Calculated properties

With r2SCAN+U, we obtain for K3MnV2O8 in C2/m, monoclinic a magnetic moment per atom of 0.00 μB/atom. With DFT (r2SCAN), we obtain for Sc4Si2N in I4/mmm, tetragonal a ΔHf of -1.11 eV/atom. Calculations on TmSb15Br48 in Cm, monoclinic with HSE06+D3 (remark: 4f levels left out) yield a calculated Eg (with SOC) of 3.43 eV. Calculations on the (10-10) surface of Hf3Te4 in P63/m with DFT (r2SCAN) yield a γ_surf of 0.56 J/m².